DFT results

r2SCAN run on PrPdCd in P-62m, hexagonal finished: reflectance trough wavelength = 460 nm, dip reflectance = 44 %
r2SCAN+U run on CuMnPu2O8 in Cmmm, orthorhombic finished: calculated electronic band gap = 0.12 eV
r2SCAN+rVV10 run on C2PCl9 in R-3m, rhombohedral finished: cell volume per atom = 22.1 A^3/atom
r2SCAN run on Ca6Mg5Ag in Cmmm, orthorhombic finished: E_form = -0.10 eV per atom